Calculated properties

Calculations on BaPbHgO2Cl2 (space group Cm, no. 8) with WC yield a computed band gap of 2.71 eV.
With LDA, we obtain for C44H34N2S6 (space group P-1, no. 2) a formation energy of -0.07 eV per atom.
Calculations on YNiIn (space group P-62m, no. 189) with MS0 (remark: doubtful: it includes the strain energy of another functional's geometry) yield a formation energy of -0.57 eV per atom.
With HSE06+D3(BJ), we obtain for AlSbSiS (space group P3m1) a computed band gap of 1.35 eV.
Calculations on rock-salt lead(II) telluride (shear strain of +1.2% between the [110] and [001] directions) with PBEsol yield a computed smallest direct gap of 0.646 eV. In the lab, unstrained PbTe (rocksalt, Fm-3m) shows a smallest direct gap of 0.32 eV (300 K).
With r2SCAN, we obtain for V2ZrTiSi4 (space group Pm) a mean distance from the V site to its 7 nearest neighbours of 2.608 Å.
Calculations on wurtzite-derived Mg2PN3 (uniaxially strained by -1.2% along [010]) with r2SCAN yield an energy relative to the unstrained cell of 1.124 meV/atom and a uniaxial stress, positive in tension of -2.662 GPa.
Calculations on Nb5W4 (space group I4/mmm, no. 139) (-1% (001) biaxial strain) with BLYP yield a density of states within about 0.2 eV of the Fermi level of 0.714 states/eV per atom.